PBEsol run on low-cristobalite SiO₂(101) (single-silanol coverage: 4.9 nm⁻²), band of the bend of OH bonded to Si (the higher in wavenumber of 2 such; one mode per cell) at the reacting site after the step O-HfBr3* + H2O → O-HfBr2(OH)* + HBr (earlier: HfBr4 binds at O-H and loses Br as HBr), in-plane cell area of 1.6 nm² (remark: such values missed their lab check in r2SCAN+rVV10; the product may have lower forms) finished: harmonic wavenumber = 1048 cm-1
r2SCAN+rVV10 run on clean Si₀.₅Ge₀.₅(001)-2×1, band of the antisymmetric C-H stretch of CH3 bonded to Si (2 modes per cell) at the reacting site after the step SiH3CH3(g) → SiH2CH3* + H* (at the two atoms of one dimer (bare Si and bare Si)), in-plane cell area of 2.5 nm² (remark: the product may have lower forms) finished: harmonic wavenumber (intensity-weighted mean) = 3105 cm-1, anharmonic wavenumber (Morse estimate) = 2978 cm-1, harmonic wavenumber with D in place of H = 2297 cm-1
r2SCAN run on germanium, defect pair of a substitutional arsenic impurity and a substitutional boron impurity, at the measured lattice, charge 0, C3v symmetry, local vibrational mode: the 2nd highest of 2 finished: harmonic wavenumber = 468 cm-1, harmonic wavenumber (64-site cell, one k-point) = 449 cm-1, harmonic wavenumber (¹⁰B in place of ¹¹B at the defect's B) = 490 cm-1
RPBE at r2SCAN's lattice run on α-quartz germanium oxide (space group P3₁21), defect pair of a fluorine substitutional on oxygen and the hydrogen interstitial, charge 0, C1 symmetry, local vibrational mode: the 3rd highest of 3, a bend or wag of H across its bond to Ge, in a phonon gap (remark: its lab check passed, but had no case like this; may lie within the host's longitudinal optical band) finished: harmonic wavenumber = 616 cm-1
rev-vdW-DF2 run on clean Al(111), band of the bend of CH bonded to two C (mixed with the bend of CH bonded to two C and Ru; bend of CH bonded to Al and two C; the 2nd highest in wavenumber of 6 such; one mode per cell) at the reacting site after the step RuCp2 → Ru(C5H5)* + C5H5*, in-plane cell area of 1.1 nm² (remark: such values missed their lab check in r2SCAN+rVV10; the product may have lower forms) finished: harmonic wavenumber = 1231 cm-1
r2SCAN run on 2H-tungsten disulphide (space group P6₃/mmc), defect pair of a chlorine substitutional on sulfur and the hydrogen interstitial, 2H polytype, at the measured lattice, charge -1, Cs symmetry, local vibrational mode: the 5th highest of 5, mostly of atoms other than the defect's H, in a phonon gap (remark: its lab check passed, but had no case like this) finished: harmonic wavenumber = 230 cm-1, harmonic wavenumber (³⁷Cl in place of ³⁵Cl at a Cl 2.06 Å from the defect's H) = 225 cm-1
rev-vdW-DF2 run on GaAs(110) fully covered with Ga–OH and As–H groups (one adsorbate per top-layer Ga or As), band of the Ga-O stretch of O bonded to Ga and Si (mixed with the Si-O stretch of O bonded to Ga and Si; one mode per cell) at the reacting site after the step O-H* + SiMe3(NMe2) → O-SiMe3* + HNMe2, in-plane cell area of 1.4 nm² (remark: the product may have lower forms) finished: harmonic wavenumber = 475 cm-1
rev-vdW-DF2 run on amorphous InGaZnO4 with 6.9 OH per nm², band of the Si-H stretch of SiH2 bonded to N and O (the higher in wavenumber of 2 such; one mode per cell) at the reacting site before the step O-H* + O-SiH2(NHtBu)* → (O)2SiH2* + tBuNH2 (earlier: SiH2(NHtBu)2 binds at O-H and loses NHtBu as tBuNH2), 1.2 nm² cell (remark: such values missed their lab check in r2SCAN+rVV10; one small patch, and a learned potential made the glass) finished: harmonic wavenumber = 2183 cm-1
PBEsol run on (0001)-oriented β-Si₃N₄ with 6.0 NH₂ and 6.0 NH surface species per nm², band of the antisymmetric Si-N stretch of N bonded to Hf and three Si (mixed with the skeletal bend at Si bonded to four N; the higher in wavenumber of 2 such; 4 modes per cell) at the reacting site after the step N-Hf(NH2)(NMe2)2* + NH3 → N-Hf(NH2)2(NMe2)* + HNMe2 (earlier: Hf(NMe2)4 binds at N-H and loses NMe2 as HNMe2, then NH3 replaces the grafted group's NMe2 with NH2, releasing HNMe2), in-plane cell area of 1.5 nm² (remark: such values missed their lab check in r2SCAN+rVV10; another conformer than in r2SCAN+rVV10; the product may have lower forms) finished: harmonic wavenumber (intensity-weighted mean) = 957 cm-1
r2SCAN run on monoclinic zirconium oxide, defect pair of a silicon substitutional on zirconium and interstitial oxygen, charge -2, at a 3-fold site of O, C1 symmetry, local vibrational mode: the 2nd highest of 3 (remark: its lab check passed, but had no case like this) finished: harmonic wavenumber = 901 cm-1, harmonic wavenumber (72-site cell, one k-point) = 919 cm-1, harmonic wavenumber (³⁰Si in place of ²⁸Si at the defect's Si) = 892 cm-1
r2SCAN+rVV10 run on 2×1-reconstructed (100) face of silicon with one hydrogen atom chemisorbed on every dimer atom, band of the symmetric stretch of H bonded to Ru and Si (mixed with the antisymmetric stretch of H bonded to Ru and Si; one mode per cell) at the reacting site after the step Si-H* + Ru(EtCp)(dmpd) → Si-Ru(EtCp)* + Hdmpd (dmpd = 2,4-dimethylpentadienyl), in-plane cell area of 1.2 nm² (remark: the product may have lower forms) finished: harmonic wavenumber = 1629 cm-1, harmonic wavenumber with D in place of H = 1157 cm-1
RPBE at r2SCAN's lattice run on aluminium nitride, defect pair of a silicon substitutional on aluminum and a vacancy on the nitrogen sublattice, charge -1, Cs symmetry, local vibrational mode: the highest of 2, mostly of atoms other than the defect's Si, in a phonon gap (remark: its lab check passed, but had no case like this) finished: harmonic wavenumber = 599 cm-1
rev-vdW-DF2 run on clean Mo(110), band of the rock of CH3 bonded to three Mo (the higher in wavenumber of 2 such; one mode per cell) at the reacting site after the step InMe3 → InMe2* + Me*, in-plane cell area of 1.1 nm² (remark: such values missed their lab check in r2SCAN+rVV10; the product may have lower forms) finished: harmonic wavenumber = 554 cm-1
rev-vdW-DF2 run on clean Rh(111), band of the rock of CH2 bonded to C and Rh (one mode per cell) at the reacting site after the step ZnEt2 → ZnEt* + Et*, in-plane cell area of 1.0 nm² (remark: such values missed their lab check in r2SCAN+rVV10; the product may have lower forms) finished: harmonic wavenumber = 591 cm-1
r2SCAN+rVV10 run on clean Ir(111), band of the antisymmetric N-C stretch of CH3 bonded to N (mixed with the rock of CH3 bonded to N; the lower in wavenumber of 2 such; one mode per cell) at the reacting site before the step NMe2* + H* → HNMe2 (earlier: HNMe2 dissociates at a bond to H), in-plane cell area of 1.0 nm² (remark: such values missed their lab check in r2SCAN+rVV10) finished: harmonic wavenumber = 1011 cm-1, harmonic wavenumber with D in place of H = 794 cm-1
PBEsol at r2SCAN's lattice run on zinc-blende AlAs (space group F-43m), Be on Al's site next to interstitial H, charge 0, C3v symmetry, local vibrational mode: the 2nd highest of 5, 2-fold degenerate finished: harmonic wavenumber (64-site cell, one k-point) = 558 cm-1